Q: What does r²SCAN give for an In atom (neighbours O at 2.01, 2.02, 2.11 and 2.12 Å; nearest metal Ga at 3.24 Å; 2.64 Å from the defect) at interstitial H (charge +1; as a hydroxyl; nearest metals Zn at 2.4 Å, In at 2.6 Å, In at 2.9 Å, In at 3.1 Å and Ga at 3.2 Å) in amorphous InGaZnO4 with a low mass density of 5.24 g cm⁻³ (remark: not checked against measurements; a learned potential made the glass; without the cell's charged background, about 0.2 eV higher per unit of positive charge; with the core hole its sign may differ)?
A: The In 1s binding energy shift in the initial-state approximation, relative to the In mean in the pristine film is 0.64 eV and the ΔEB(In 1s, initial state) with respect to the same site in the defect-free cell is 0.62 eV.